Computed values

When InVO4 (I41/a) is calculated with PBEsol, the static dielectric constant is 21.9.
We ran r2SCAN on ε-Bi2O3 (Pccn) and found that its static dielectric constant is 31.0. In the lab, Bi2O3 (P21/c) shows a static permittivity of 18.2 (298 K, at 2 MHz).
We ran PBEsol on MgCdZn2Te4 (P-42m) (remark: doubtful) and found that its static dielectric constant is 10.7.
When AgZn3InS5 (P1) (at 4 GPa) is calculated with r2SCAN, the static dielectric constant is 8.4.
When PbSn2ZnS4 (Cm) is calculated with r2SCAN, the static dielectric constant is 22.4.
We ran r2SCAN on SiSe2O6 (P2_1/c) and found that its static dielectric constant is 7.1.
We ran PBEsol on Au2HgSiS2Se2 (C2) and found that its static dielectric constant is 12.1.
We ran AM05 on BaBeSbH (P3m1) and found that its static dielectric constant is 14.5.
We ran r2SCAN on Cs4Si2AsP3 (Cm) and found that its static dielectric constant is 9.5.
When Na2YBiO4 (P2/m) (external pressure of 5 GPa) is calculated with r2SCAN (remark: doubtful: two programs disagree under PBEsol), the static dielectric constant is 38.3.
We ran LDA on BeMgSe2 (P-4m2) and found that its static dielectric constant is 8.0.
When Ga4Se2TeS3 (P1) is calculated with r2SCAN (remark: doubtful), the static dielectric constant is 10.1.
We ran r2SCAN on Cu2SiS3 (Cmc2_1) (+2% [100] uniaxial strain, lateral dimensions fixed) and found that its static dielectric constant is 9.6.
When BeCu2Cl4 (I-42m) is calculated with r2SCAN, the static dielectric constant is 5.5.
When MgCd2BeSe4 (Pm) is calculated with PBEsol (remark: doubtful), the static dielectric constant is 9.5.
We ran r2SCAN on NaAg2AlF6 (R-3) and found that its static dielectric constant is 8.4.
We ran PBEsol on CuMg2AlTe4 (I-42m) and found that its static dielectric constant is 9.6.
We ran PBEsol on Ca2MgPAs (Cmc2_1) and found that its static dielectric constant is 16.1.
We ran PBEsol on B4P2AsSb (Pmm2) (remark: doubtful) and found that its static dielectric constant is 10.7.
We ran r2SCAN on CaHN (I4mm) and found that its static dielectric constant is 14.0.
We ran PBEsol on NaH3N3C3O3Cl (R3m) (-1.5% equibiaxial strain in (0001)) and found that its static dielectric constant is 4.2.
We ran PBEsol on LiAgPb2I6 (R3) and found that its static dielectric constant is 18.3.
When K4HClBr2 (P2/m) (+2.25% equibiaxial strain in (001)) is calculated with PBEsol, the static dielectric constant is 7.8.
When La2Y3LiS8 (P1) is calculated with r2SCAN, the static dielectric constant is 34.9.